DFT results

SiO2 on Si(001) (model 3), Si atom (bonded to 1 H at 1.49 Å, 1 O at 1.62 Å and 2 Si at 2.30 to 2.32 Å; bonded to the added H; 2.6 Å into the Si from the interface) at a regular Si-Si bond with added 2 H (charge 0; 0.6 Å into the Si from the interface) in a stack; r²SCAN ΔSCF on HSE06 geometries (remark: atoms' shifts narrowly missed their lab check; one small model of the interface; atoms move off their sites; a lower structure may be missing; the frozen core made Si's shifts 12% too large in test molecules); Si 2p BE shift vs. the same atom without the defect 0.29 eV